Computed values

Crystal  Symmetry  Case  Theory  Remark  Result
MgRh2CuB  P4/mmm  -  HSE06  -  ΔH_f -0.49 eV per atom
BaPdO3  P63mc  -  LAK  -  electron effective mass 1.57 m_0
YHfPt4Ga2  P-6m2  -  BEEF-vdW  -  ΔH_f -0.96 eV per atom
NaScSe2  R3m  -  RS-DDH  -  calculated energy band gap 2.37 eV
ordered In0.25Al0.75As  P3m1  -  DSH  -  calculated min. direct gap 2.003 eV
Ge4TeSSe6  P3m1  -  LDA  -  density of states within about 0.4 eV of the Fermi energy 0.388 states/eV per atom; highest phonon frequency at q = 0 for the cell used in the calculation 308.3 cm⁻¹
BaAuZn2Si  I4mm  -  PBEsol  -  resistivity ρ at 300 K 17.9 μΩ-cm
InGaBAlP4  Pm  ε_[001] = -2.4%, uniaxial  r²SCAN  -  lowest zone-centre optic mode frequency (negative when imaginary) 67.64 cm⁻¹
Mg2Zn4SSe2Te3  Pm  -  PBEsol  doubtful  directionally averaged hole effective mass (harmonic mean) 0.270 m_0
CsTiO6I  P312  ε_biax = -1% in the (0001) plane  MACE-MPA-0+D3(BJ) (machine-learned potential)  -  mean atomic volume 17.6 A^3/atom
Mg2PtZn  P63/mmc  -  PBEsol  -  stiffness matrix element C33 138.9 GPa; stiffness matrix element C44 24.46 GPa; Poisson's ratio ν_H in the Hill approximation 0.344; longitudinal acoustic velocity (polycrystalline average) 4.268 km s⁻¹; transverse acoustic velocity v_T in polycrystalline form 2.083 km s⁻¹; Debye temperature from elastic wave velocities 268.5 K
ordered ZnSe0.25S0.5Te0.25  I-4  -  PBEsol  -  electron effective mass 0.12 m_0
LaCu4In  F-43m  -  WC  without LO-TO splitting  maximum zone-center phonon frequency (no LO-TO splitting) 227 cm⁻¹
Hf8CoRhZn2  I4/mmm  -  PBEsol  -  density of states within about 0.4 eV of the Fermi energy 0.691 states/eV per atom; spin polarization near the Fermi level -2.83 %; shear modulus (VRH average) 58.91 GPa; modulus of elasticity (Hill average) 154.1 GPa; highest phonon frequency at q = 0 for the cell used in the calculation 174.9 cm⁻¹; max. atomic spin moment m_s 0.311 μ_B
VS  Cm  in the NbS lattice  r²SCAN+rVV10  -  density of states within about 0.2 eV of the Fermi energy 0.687 states/eV per atom; mean Fermi velocity ⟨v_F⟩ 1.524 10⁵ m/s; spin polarization near the Fermi level 42.85 %; max. atomic spin moment m_s 1.733 μ_B
CaInO2I  C2/m  -  LDA  without LO-TO splitting  maximum zone-center phonon frequency (no LO-TO splitting) 560 cm⁻¹